Simulation summary

With MACE-MPA-0 (machine-learned potential), we obtain for WLuO4 (Cmmm) a cell volume per atom of 13 Å3/atom. Calculations on Al2SnFe3 (P4/mmm) with PBEsol yield a cell volume per atom of 13 Å3/atom. Calculations on CdLiPTe4 (I-4) (-1.6% strain applied along the [110] axis) with LDA yield a calculated band gap of 0.3 eV. With r2SCAN, we obtain for Nb3V (Fm-3m) (using the TiNb3 cell parameters) an average nearest-neighbor distance of 2.846 Å and a mean distance between the vanadium site and the 8 closest atoms of 2.846 Å. Calculations on MgRa2SeO6 (Fm-3m) with HSE06 yield a calculated Eg^dir of 2.523 eV, a G_Hill of 56.57 GPa, a Young's modulus E in the Hill approximation of 147.0 GPa, a c11 of 152.0 GPa, a c12 of 106.9 GPa and a c44 of 102.8 GPa. With PBEsol, we obtain for full-Heusler SnNi2V a near-Fermi-level density of states (DOS, window half-width ≈ 0.2 eV) of 1.172 states/eV per atom, an average vF of 1.993 10⁵ m/s, a spin polarization near the Fermi level of 49.57 % and a maximum spin magnetic moment on a single atom of 0.579 μB. With r2SCAN, we obtain for rutile SnO2 (P42/mnm) (+0.8% strain applied along the [110] axis) an E(ε) − E(0) of 0.862 meV per atom and a uniaxial stress (+ tensile, − compressive) of 2.829 GPa. Calculations on Cs3Bi3Se5S (Cm) with r²SCAN+D4 yield an electron effective mass m* of 0.21 m_e. With HSE06, we obtain for Bi2Sn2Mg (Cmc21) (using the MgSn2Sb2 cell parameters) a calculated band gap of 0.0 eV. With r²SCAN+SOC, we obtain for LaCo2B2 (I4/mmm) a near-Fermi-level density of states (DOS, window half-width ≈ 0.2 eV) of 0.409 states/eV per atom. With PBEsol, we obtain for CuHgBa2 (R3m) a near-Fermi-level density of states (DOS, window half-width ≈ 0.2 eV) of 0.876 states/eV per atom, an average vF of 3.552 10⁵ m/s, a G_Hill of 5.52 GPa, a Young's modulus E in the Hill approximation of 14.87 GPa, a c11 of 34.56 GPa and a c12 of 23.38 GPa. Calculations on AlGaSc3N5 (I4mm) (using the Sc3InAlN5 cell parameters) with RS-DDH yield a calculated Eg^dir of 1.357 eV.